DFT results

| compound | symmetry | case | functional | result |
|---|---|---|---|---|
| silicon monophosphide (SiP) | No. 160 | - | r2SCAN+rVV10 | E$_{exf}$ 16.9 meV/Å^2; E$_{exf}$ per atom 45 meV per atom; ionization potential of the 2D sheet 6.20 eV; single-layer electron affinity 4.53 eV |
| Mn$_{0.5}$Mo$_{0.5}$B | No. 63 | configurationally random alloy | r²SCAN | volume 9.6 A^3/atom |
| MgPd3Al2 | P4/mmm | (100) surface, ending in half a plane of MgAl2 over 3 Pd | r²SCAN | out-of-plane displacement of outer magnesium atoms (positive away from the slab centre) -0.17 angstrom; out-of-plane displacement of outer aluminum atoms (positive away from the slab centre) -0.32 angstrom |
| CaRhF$_6$(0001) slab | No. 148 | terminated by Ca over 3 F, from the bulk band edges | r²SCAN | CBM depth below vacuum 6.98 eV |